vacant O site near the interface of SiO2 on both polar faces of Al0.25Ga0.75N, 3.0 Å into the amorphous SiO2 from interface 1, the metal face, (0001), of Al0.25Ga0.75N against SiO2, total charge 0, reaction: Si-Si + a free H atom → Si• + H-Si, or a bridge of H
functional: LC-ωPBE
remark: one path at one site in one model; not checked against measurements
energy of the initial state relative to the neutral site alone and a free H atom: 0.06 eV
energy of the transition state relative to the neutral site alone and a free H atom: 0.29 eV
energy of the final state relative to the neutral site alone and a free H atom: -0.51 eV